Computed values

r²SCAN ΔSCF predicts that an In atom (neighbours O at 1.97, 2.04, 2.07 and 2.23 Å; nearest metal In at 3.16 Å; 2.47 Å from the defect) at an O vacancy (charge +2; the missing O was bonded to 2 In and 1 Zn; nearest metals In at 2.5 Å, In at 2.5 Å, Zn at 2.6 Å, Ga at 2.7 Å and Ga at 3.4 Å) in amorphous In-Ga-Zn oxide (In:Ga:Zn = 2:1:1) (remark: not checked against measurements; a learned potential made the glass; without the cell's charged background, about 0.2 eV higher per unit of positive charge) has a ΔBE(In 3d) relative to the In mean in the defect-free film of 0.48 eV.
PBE0-D3(BJ)//ωB97X-D3(BJ) gives the gas-phase dissociative electron attachment e⁻ + HfCl2(OiPr) → HfCl(OiPr) + Cl⁻ (remark: not checked against measurements; the spin-orbit correction may lower a closed shell slightly too much) a thermochemical threshold at 0 K of 1.76 eV.
HSE06 on r²SCAN geometries gives an In atom (bonded to 6 O; 3.86 Å from the defect) at interstitial H (charge +1; as a hydroxyl; nearest metals Ga at 2.4 Å, Ga at 2.4 Å, In at 2.9 Å, In at 3.1 Å and Ga at 3.1 Å) in amorphous multicomponent oxide with In, Ga and Zn cations in a mole ratio of 2:2:1 (remark: such values missed their lab check, which had only other elements; a learned potential made the glass) a C_Q(¹¹⁵In) of 133 MHz.
ωB97M-V//ωB97X-D3(BJ) gives gaseous GaMeBr⁻ (anion of: bromo(methyl)gallium) a spin multiplicity of the ground state of 1.
r²SCAN predicts that an In atom (with a share of the trapped electrons; neighbours O at 2.10, 2.10, 2.37 and 2.57 Å; nearest metal In at 2.84 Å; 3.3 Å from the defect) at interstitial H (charge -1; as a hydroxyl; nearest metals Ga at 2.6 Å, Ga at 2.6 Å, In at 2.8 Å, Ga at 3.1 Å and Ga at 3.1 Å) in amorphous indium-gallium oxide (1:5 In:Ga) (remark: not checked against measurements; a learned potential made the glass; metals trap two of the electrons, and in HSE06 such forms are almost never as stable as charge +1; without the cell's charged background, about 0.2 eV higher per unit of positive charge; with the core hole its sign may differ) has an In 1s binding energy shift in the initial-state approximation, relative to the In mean in the pristine film of 0.09 eV and a defect-induced initial-state shift in the In 1s binding energy of the same atom of 0.09 eV.
rev-vdW-DF2 gives CCHCCH2O adsorbed on the Ru (10-11) facet (remark: this method missed its lab check) a formation energy E_f with respect to gaseous CH4, H2O and H2 of 3.29 eV.
HSE predicts that tetragonal ZrO2 (P42/nmc) whose cation sites are 12.5% Al and 6.25% Ge and whose O sites are 3.12% vacant for charge compensation (fully relaxed, single Zr26Al4Ge2O62 SQS) (remark: not checked against measurements; the tetragonal cell is distorted, and is tetragonal only on average) has a direction-averaged optical permittivity of 4.40.
r²SCAN+rVV10 predicts that an inhibitor layer of (3-aminopropyl)triethoxysilane (bound by APTES → SiC7H18NO2* + C2H5O*) on W (110), bare (grafting density 0.7 molecules/nm², 1.48 nm² simulation cell) has a projected vdW area of the molecules per unit surface area, overlaps counted once of 0.54, a maximum opening diameter of 4.8 Å and an average elevation of the molecules' outermost atoms above the surface of 4.6 Å.
RPBE//r²SCAN+rVV10 predicts that the etch step Cl2(g) → Cl (on 1 Hf and 1 O) + Cl (on 1 Hf) (Cl2 breaking its Cl-Cl bond) on clean (-111) facet of m-HfO2 (surface unit cell of 1.31 nm²) (remark: not checked against measurements; a higher saddle may lie on the way; the saddle covers only a later part of the step) has an activation barrier relative to the adsorbed state of 0.55 eV and a transition-state energy vs. reactants at infinite separation of 0.56 eV.
harmonic transition-state theory on rev-vdW-DF2 predicts that the reaction CHC* → CH* + C* on Ni/Si-terminated NiSi(010) (axes b < a < c) (remark: this method missed its lab check on barriers; the saddle has no imaginary mode on a rigid slab; the barrier may be too low, as DFT didn't follow the whole path) has a log10 kf(200 °C) in s⁻¹ of 4.4, a log10 kf(300 °C) in s⁻¹ of 5.9, a log10 kf(400 °C) in s⁻¹ of 7.0 and a log10(k_rev/s⁻¹) at 300 °C, per site at unit coverages of 4.2.
GGA-PBEsol gives ZnO in the NaCl (B1) structure containing 58.3% magnesium on the metal sites (fully relaxed, single Mg28Zn20O48 SQS) (remark: not checked against measurements) an a of 4.236 Å.
RPBE at r²SCAN's lattice gives N on O's site in beta-Ga2O3 [C2/m] (charge -1, at a 4-fold site of O, Cs symmetry, local vibrational mode: the only one, mainly a stretch of Ga-N) (remark: its lab check passed, but had no case like this; may lie within the host's longitudinal optical band) a harmonic vibrational frequency of 834 cm⁻¹.
r²SCAN+rVV10 on rescaled PBEsol geometries gives the square-microfaceted, densely packed step (type A) on the (111) surface, terminated by N atoms, of TiN [Fm-3m] (single-height unreconstructed steps separated by 9.5 Å terraces on (335), edge termination ranked second in stability by PBEsol at the centre of the chemical potential window, lowest coordination number 3 on Ti, 1.3 N atoms missing per period with respect to bulk and terraces) (remark: run without spin, though a magnetic state lies lower; such dipoles came out smaller than the few measured ones) a step-edge dipole p_step per unit cell along the step (positive if the work function drops) of 2.067 D.
r²SCAN predicts that an interstitial N2 molecule in amorphous In-Ga-Zn oxide (In:Ga:Zn = 2:1:2) (charge 0, as an N2 molecule, with N bonded to In at 2.48 Å, and N bonded to Zn at 2.38 Å) (remark: a learned potential made the glass) has a bond length d(N-N) of 1.093 Å, a highest harmonic vibrational frequency of the defect atoms (host fixed) of 2394 cm⁻¹ and an average partial charge of that nitrogen from Bader analysis of -0.04 e.
scalar-relativistic r²SCAN predicts that a neutral Co atom interacting with a neutral In atom in vacuum (in the lowest electronic state located) has a HOMO energy at 1.3 Å of -4.03 eV, a HOMO energy at 1.4 Å of -3.96 eV, a HOMO energy at 1.5 Å of -4.08 eV, a HOMO energy at 1.6 Å of -4.21 eV, a HOMO energy at 1.8 Å of -4.03 eV and a HOMO energy at 2 Å of -4.17 eV.
LAK on r²SCAN geometries gives an H atom (of a hydroxyl; nearest O at 0.979 and 2.11 Å; its O has Zn at 2.04 Å (which has 4 O), Zn at 2.08 Å (4 O), Ga at 2.17 Å (3 O)) at interstitial H (charge -1; as a hydroxyl; nearest metals Zn at 2.4 Å, Zn at 2.5 Å, Ga at 2.5 Å, Zn at 2.9 Å and Zn at 3.1 Å) in amorphous InGaZnO4 generated with a cooling rate of 270 K/ps (remark: such values missed their lab check, which had only other elements; a learned potential made the glass; metals trap two of the electrons, and in HSE06 such forms are almost never as stable as charge +1) a ²H quadrupole coupling constant C_Q of 0.254 MHz and a quadrupole asymmetry parameter η of 0.06.
PBE0-D3(BJ)//ωB97X-D3(BJ) predicts that the gas-phase dissociative electron attachment e⁻ + LaHEt2 → LaHEt⁻ (rearranged) + C2H5 (remark: not checked against measurements) has a thermochemical threshold at 0 K of 1.99 eV.
PBEsol + Boltzmann transport with a constant mean free path predicts that NaAlSi [P4/nmm] (structure optimized with r2SCAN) (remark: the same calculation in r2SCAN missed its lab check; a component's sign depends on the scattering that is assumed; so anisotropic that a polycrystal's value can lie far from the mean) has a weak-field ordinary Hall coefficient at 295 K with the magnetic field along the a axis of 92.8 ×10⁻¹⁰ m³/C, an ordinary weak-field Hall coefficient at 295 K with the field along the c axis (negative for electron-like carriers) of 6.02 ×10⁻¹⁰ m³/C and a direction-averaged ordinary low-field Hall coefficient RH at 295 K (negative for electrons) of 63.9 ×10⁻¹⁰ m³/C.
GGA-PBEsol predicts that the band of the skeletal bend at Mo bonded to Cl, two O and Si (mixed with the Mo-Cl stretch of Cl bonded to Mo; one mode per cell) at the reacting site after the step Si-H* + MoO2Cl2 → Si-MoO2Cl* + HCl on H-terminated 4H-SiC(0001) (one H per surface Si atom) (1.0 nm² supercell) (remark: not checked against measurements; the product may have lower forms) has an IR band intensity per simulation cell (electric field along the surface normal) of 3.2 km/mol.
transition-state theory with Eckart tunneling on PW6B95-D3(BJ)//ωB97X-D3(BJ) gives the gas-phase reaction Ru(EtCp)(dmpd) + Si(NH2)4 → Ru(NHSi(NH2)3)(dmpd) + EtCpH (second reactant: a molecular model of an amino group; surface modeled: silicon nitride; EtCpH: 1-ethylcyclopentadiene, dmpd: 2,4-dimethylpentadienyl) (remark: not checked against measurements; another of the model's groups binds in the highest saddle, which may lie too low) a log10 of the high-pressure-limit rate constant (cm³ molecule⁻¹ s⁻¹) at 100 °C of -38.9, a log10 of the high-pressure-limit rate constant (cm³ molecule⁻¹ s⁻¹) at 200 °C of -34.1, a log10 of the high-pressure-limit rate constant (cm³ molecule⁻¹ s⁻¹) at 300 °C of -31.0 and a log10 of the high-pressure-limit rate constant (cm³ molecule⁻¹ s⁻¹) at 400 °C of -28.8.
r²SCAN predicts that an O atom (bonded to 2 In and 1 Zn; 3.52 Å from the defect) at an O vacancy holding one H (charge -1; as H on metal; the missing O was bonded to 2 In and 1 Zn; nearest metals Ga at 1.1 Å, Zn at 1.8 Å, Zn at 2.0 Å, In at 3.3 Å and Zn at 3.4 Å) in amorphous multicomponent oxide with In, Ga and Zn cations in a mole ratio of 3:1:1 (remark: such values missed their lab check; a learned potential made the glass; it may ionize in a larger cell; metals trap two of the electrons, and in HSE06 such forms are almost never as stable as charge +1) has a ¹⁷O C_Q of 4.41 MHz and a quadrupole asymmetry parameter η of 0.34.
r²SCAN+rVV10 gives Ti(OMe)4 adsorbed on bare Rh(111) (molecular adsorption, coverage 1.01 nm⁻²) (remark: this method missed its lab check; counts from the monomer, though the vapour can be largely dimers) an adsorption energy, negative when adsorption is favourable of -2.54 eV.
r²SCAN-D4//ωB97X-D3(BJ) predicts that gaseous ZnCl(O2CH) (name: chloro(formato)zinc) (remark: not checked against measurements) has a vertical ionization energy of 10.57 eV, an adiabatic ionisation energy to the rearranged cation of 10.64 eV, an EA_ad of 1.09 eV and a VDE (anion) of 2.35 eV.
r²SCAN+rVV10 gives one CH4 molecule in hydrogenated amorphous carbon with 36 atomic percent hydrogen (simulated as C96H54) (deepest energy well in a single cell, centered 2.25 Å from the closest atom of the undisturbed matrix, with a closest H–H contact of 1.80 Å) (remark: not checked against measurements; the glass is a bond-switching model) a dissolution energy (referenced to the free gas, negative if favorable) of -0.01 eV and a ZPE correction to E_sol of 0.10 eV.
GGA-PBEsol gives a free-standing 0.4 nm thick (0001) film of Co [P63/mmc] (2 atomic layers) (remark: not checked against measurements) a per-atom excess energy E_exc vs. bulk (0 K) of 0.801 eV atom⁻¹ and a (E − E_bulk)/A at 0 K (A the nominal surface area) of 2.46 J/m^2.
r²SCAN-D4//ωB97X-D3(BJ) gives the gas-phase dissociative ionization e⁻ + MoFCl2 → MoFCl + Cl⁺ + 2 e⁻ (remark: not checked against measurements) a thermochemical threshold at 0 K of 17.16 eV.
GGA-PBEsol predicts that wurtzite Ga0.75Sc0.25N containing 12.5 at.% boron relative to total cations (fully relaxed, single Ga30Sc12B6N48 SQS) (remark: the same calculation in r2SCAN+rVV10 missed its lab check) has an optical dielectric constant normal to the c-axis of 6.33 and an εzz^∞ (z ∥ c) of 6.48.
GGA-PBEsol predicts that the band of the bend of GeH bonded to three Si (2 modes per cell) at the reacting site after the step SiH3CH3(g) → SiH2CH3* + H* (at neighbouring atoms of two dimers in one row (bare Ge and bare Ge)) on bare Si(001)-2×1 (2.4 nm² supercell) (remark: the product may have lower forms) has an intensity-weighted mean harmonic frequency of 542 cm⁻¹.
HSE06 ΔSCF on r²SCAN geometries gives an O atom (neighbours Ga at 1.91 Å (which has 4 O), In at 2.14 Å (5 O), In at 2.14 Å (5 O); 2.58 Å from the defect) at an O vacancy (charge +2; the missing O was bonded to 3 In; nearest metals In at 2.1 Å, In at 2.2 Å, In at 2.6 Å, In at 2.7 Å and Zn at 3.6 Å) in amorphous In-Ga-Zn oxide (In:Ga:Zn = 3:1:2) (remark: not checked against measurements; a learned potential made the glass; without the cell's charged background, about 0.2 eV higher per unit of positive charge) a ΔBE(O 1s) relative to the O mean in the defect-free film of 0.74 eV.
r²SCAN+rVV10 gives the reaction PH2(tBu) → C4H10P* + H* (by P-H scission, with the H going to the surface's O, opening one of the surface's Si-O bonds; PH2(tBu) = (tert-butyl)phosphine) on model SiOCH: methylated a-SiO2, 2.8 Si-CH3 nm⁻², 1.4 OH nm⁻² (1.45 nm² surface unit cell) (remark: this method missed its lab check on barriers; one patch of a glass that a learned potential made; the slab may have a lower form) an activation energy from the adsorbed state of 2.98 eV and an ETS − E(separated reactants) of 2.32 eV.
ωB97M-V//ωB97X-D3(BJ) gives gaseous CF3SO3 (remark: not checked against measurements) an adiabatic ionisation energy to the rearranged cation of 8.43 eV.
transition-state theory on ωB97M-V//r²SCAN+rVV10 predicts that the reaction O-H* + HfCp2Cl2 → O-Hf(C5H5)2Cl* + HCl (HfCp2Cl2 = dichlorobis(cyclopentadienyl)hafnium) on amorphous Al2O3 surface with an OH density of 7.2 nm⁻² (supercell area 1.11 nm², p_gas = 10 Pa) (remark: r2SCAN+rVV10 missed its lab check on sticking probabilities; no saddle was found; one patch of a glass that a learned potential made; the slab has a lower form; with estimated vibrations) has a log10(r_net / s⁻¹) per site at 150 °C, competing reactions neglected of 4.1, a log10(r_net / s⁻¹) per site at 250 °C, competing reactions neglected of 4.1, a log10(r_net / s⁻¹) per site at 350 °C, competing reactions neglected of 4.0 and a log10(r_net / s⁻¹) per site at 450 °C, competing reactions neglected of 4.0.